DFT results

Task: estimate the r2SCAN+rVV10 result for the point defect W_V (site 2 of 2) in tantalum niobium vanadium carbide (Ta₃NbV₂C₆) [P3m1] (substituted fraction x = 1/8).
Answer: substitutional energy 1.15 eV

Q: What does HSE06 give for the point defect Rh_Mo (site 1 of 2) in molybdenum nitride (MoN) [P6₃/mmc] (substituted fraction x = 1/16)?
A: The substitutional energy is 2.16 eV.

Task: estimate the BEEF-vdW result for the point defect Ni_Au (14-fold site) in Mg₂Au₃Ag₃ intermetallic [Immm] (substituted fraction x = 1/12) (remark: doubtful: it includes the strain energy of another functional's geometry).
Answer: substitutional energy 0.89 eV

Q: What does vdW-DF-C09 give for As substituting for Se (site 1 of 2) in BPSe4 [P222] (1 in 32) (remark: doubtful: it includes the strain energy of another functional's geometry)?
A: The substitutional energy is 0.82 eV.

Q: What does PET-OMat-S (machine-learned potential) give for the point defect P_S (site 1 of 2) in Pb₅S₃Se₂ [C2/m] (substituted fraction x = 1/9)?
A: The substitutional energy is 1.54 eV.

Task: estimate the PET-OMat-S (machine-learned potential) result for a substitutional vanadium impurity at the aluminum site in chalcopyrite AlAgS₂ (substituted fraction x = 1/8).
Answer: substitutional energy 1.35 eV

Task: estimate the r2SCAN+SOC result for the point defect Bi_In in barium indium oxide (Ba₄In₂O) [I4₁/amd] (substituted fraction x = 1/8) (remark: doubtful: it includes the strain energy of another functional's geometry).
Answer: substitutional energy -0.89 eV

Q: What does SevenNet-0 (machine-learned potential) give for Zn substituting for Pd (4-fold site) in La2Pd3IrSn4 [C222] (1 in 9)?
A: The substitutional energy is 0.83 eV.

Q: What does PBEsol give for Cd substituting for Au in Ba2Au [P-3m1] (1 in 9)?
A: The substitutional energy is 1.40 eV.

Task: estimate the PET-OMat-S (machine-learned potential) result for the point defect Zn_Co in Co₂ZrBSi [I4mm] (substituted fraction x = 1/10).
Answer: substitutional energy 1.58 eV

Task: estimate the LDA result for the point defect Se_Ni in 2H-NiBaO₃ [P6₃/mmc] (substituted fraction x = 1/6) (remark: doubtful: it includes the strain energy of another functional's geometry).
Answer: substitutional energy 1.01 eV

Task: estimate the PET-OMat-S (machine-learned potential) result for the point defect Ag_Nb in monoclinic NbLaO₄ (substituted fraction x = 1/4) (remark: doubtful).
Answer: substitutional energy 12.22 eV

Task: estimate the HSE06 result for the point defect Pt_Pd (site 2 of 3) in barium palladium zinc arsenide (Ba₂Pd₄ZnAs₃) [P4̄m2] (substituted fraction x = 1/16) (remark: doubtful: the cells may differ in a second way, such as a distortion that only some of them made, so their differences needn't come from the stated change).
Answer: substitutional energy 0.06 eV

Q: What does BEEF-vdW give for the point defect In_Ga (next to 1 N) in Ga₃N₂P [P3m1] (substituted fraction x = 1/12) (remark: doubtful: it includes the strain energy of another functional's geometry)?
A: The substitutional energy is 1.73 eV.

Q: What does vdW-DF-C09 give for the point defect Zn_Mg in SrMg₂AuGa intermetallic [I4mm] (substituted fraction x = 1/10) (remark: doubtful: it includes the strain energy of another functional's geometry)?
A: The substitutional energy is 0.22 eV.

Q: What does r2SCAN+rVV10 give for the point defect Cu_Rh in Mg₆Rh₂Pt intermetallic [P3̄m1] (substituted fraction x = 1/8)?
A: The substitutional energy is 1.33 eV.